Simulation summary

compound, space group, lab value, functional, result
Ag3F2, C2/m, -, HSE06, volume 17.3 Å³ per atom
RhScTe, No. 216, -, r2SCAN, energy of formation -1.20 eV per atom
CdBaSb, No. 36, -, r2SCAN, volume 34.3 Å³ per atom
AlCoMnB2, No. 63, -, r2SCAN, volume 9.2 Å³ per atom
AgHgSe2O8, No. 2, -, r2SCAN, net moment 0.00 μB per atom
cobalt(III) oxide, No. 12, Co2O3 (phase not stated): density 5.18 g/cm³ (given as specific gravity), r2SCAN+U, density 5.66 g/cm³; energy above competing phases 114 meV/atom
P3O5F3, No. 8, -, r2SCAN+D4, energy of formation -2.25 eV per atom
IrThSb, No. 216, -, PBE, net moment 0.00 μB per atom